Calculated properties

[r2SCAN-D4//ωB97X-D3(BJ)] splitting of a free SbH₂(NH₂) molecule into neutral SbH(NH₂) and H fragments (remark: not checked against measurements): BDE at 0 K = 2.60 eV
[B2GP-PLYP-D3(BJ)//ωB97X-D3(BJ)] splitting of a free TiF₂Cl molecule into neutral TiF₂ and Cl fragments (remark: not checked against measurements): BDE at 0 K = 4.76 eV
[PBE0-D3(BJ)//ωB97X-D3(BJ)] gas-phase dissociation W(NtBu)(NMe2) → W(NtBu) + NMe2 (remark: not checked against measurements; a ground state's spin is unsure): BDE at 0 K = 3.56 eV
[PBE0-D3(BJ)//ωB97X-D3(BJ)] TiCl₃(NH₃) → TiCl₃ + NH₃ (gas phase) (remark: not checked against measurements): BDE at 0 K = 1.27 eV
[CCSD(T)//ωB97X-D3(BJ)] GaBr₃(C₂H₄) → GaBr₃ + C₂H₄ (gas phase) (remark: not checked against measurements): BDE at 0 K = 0.37 eV
[r2SCAN-D4//ωB97X-D3(BJ)] splitting of a free ZrH₂Cl molecule into neutral ZrHCl and H fragments (remark: not checked against measurements; a structure keeps a stray imaginary mode): BDE at 0 K = 3.00 eV
[CCSD(T)//ωB97X-D3(BJ)] splitting of a free CHF₂CN molecule into neutral CHFCN and F fragments, parent molecule: difluoroacetonitrile (remark: not checked against measurements): BDE at 0 K = 4.57 eV
[r2SCAN-D4//ωB97X-D3(BJ)] gas-phase dissociation Ir(EtCp)(CO) → Ir(CO) + EtCp (remark: not checked against measurements; a ground state's spin is unsure): BDE at 0 K = 3.24 eV